Calculated properties

PbSi5GeC5 (Cm) / LDA (remark: doubtful: it includes the strain energy of another functional's geometry) / mixing enthalpy with respect to Cm PbSi5Ge6 and Cm PbSi5C6: 271.2 meV per atom